DFT results

MnO$_{4}$W (Cmcm), neutral W interstitial, 36-atom cell
functional: MS-PBEl
remark: not the ground state
theoretical widest gap near the Fermi level: 0.670 eV
theoretical gap between filled and empty levels: 0.670 eV

GaN$_{2}$SZr$_{4}$ (P$\bar{6}$m2), substitutional Bi impurity at the Zr site (site 2 of 2), 1 in 16
functional: PBEsol
density of states within about 0.4 eV of the Fermi level: 0.380 states/eV per atom

PtRh$_{3}$ (Pm$\bar{3}$m), neutral Rh vacancy defect, 32-atom cell
functional: PBEsol
density of states within about 0.4 eV of the Fermi level: 1.480 states/eV per atom

Al$_{3}$BGa$_{2}$N$_{6}$ (R3), substitutional Hg impurity at the Ga site (site 2 of 2), 1 in 8
functional: MACE-MPA-0 (machine-learned potential)
substitution energy: 3.9 eV

Ca$_{2}$GeSnTe$_{4}$ (P2/m), substitutional Sb impurity at the Sn site, 1 in 4
functional: PBEsol
remark: doubtful: the cell isn't fully relaxed
net spin moment of the cell: 0.184 μB
largest spin moment on one atom: 0.054 μB

FePtPdNi5 (P4/mmm), neutral Pt vacancy, 32-atom cell
functional: PBEsol+DMFT
largest lasting moment of a d shell in the paramagnet: 2.715 μB
largest instantaneous moment of a d shell: 2.889 μB

hexagonal O$_{3}$Y$_{2}$(10$\bar{1}$1) surface (P$\bar{3}$m1), 11.1 Å film
functional: HSE06
mean distance to the nearest neighbour: 2.139 Å
distance between the film's outermost nuclei: 10.35 Å
shortest distance between two atoms: 2.034 Å

Mg$_{2}$N$_{3}$Ta(010) surface (C2/m), 13.9 Å film
functional: HSE06
remark: doubtful: it includes the strain energy of another functional's geometry
surface energy: 3.3 J/m2

BiPdSe (P3m1), neutral Se on the Pd site, 27-atom cell, from the pure elements
functional: HSE06
remark: doubtful: it includes the strain energy of another functional's geometry
formation energy: 1.0 eV

C$_{8}$Si$_{5}$W$_{3}$ (Pm), neutral W vacancy defect (site 1 of 3), 64-atom cell
functional: HSE06
density of states within about 0.4 eV of the Fermi level: 0.146 states/eV per atom

2H-NbS2 (P63/mmc), Mg substituting for Nb, 1 in 8
functional: rVV10
density of states within about 0.4 eV of the Fermi level: 0.622 states/eV per atom

Ba2Pt3 (C2/c), neutral Pt interstitial, 30-atom cell
functional: r2SCAN
density of states within about 0.4 eV of the Fermi level: 0.313 states/eV per atom

Ga2PSb (C2/m), (010) surface, 7.3 Å film
functional: HISS
theoretical band gap: 0.0 eV

Al$_{3}$C$_{9}$Ta$_{11}$Ti (Cm), middle pair
functional: PBEsol
remark: doubtful: the reference from which the result counts may be unsound
interaction energy of the pair (negative for attraction): 0.189 eV

Hg$_{3}$SeTe$_{4}$Zn$_{2}$ (Imm2)
functional: Stillinger-Weber (force field)
remark: without LO-TO splitting
highest zone-center phonon: 288 cm-1

Co$_{2}$NiW (P4/mmm), substitutional Pd impurity at the Ni site, 1 in 8
functional: optB86b-vdW
remark: doubtful: the average over energy may be far from the value at the Fermi level itself, and can even change the other way
density of states within about 0.4 eV of the Fermi level: 0.875 states/eV per atom